When the band of the bend of CH bonded to two C and Mg (mixed with the C-C stretch of CH bonded to two C and Mg; the 2nd highest in wavenumber of 4 such; 2 modes per cell) at the reacting site after the step O-SiMe3* + MgCp2 → O-Mg(C5H5)* + Si(C5H5)Me3 (earlier: SiMe3(NMe2) binds at O-H and loses NMe2 as HNMe2) on α-cristobalite SiO2(101) with a single-silanol density of 4.9 nm⁻² (cell area 1.6 nm²) is calculated with r2SCAN+rVV10 (remark: the product may have lower forms), the relative contribution of the named vibration to the band is 56 %.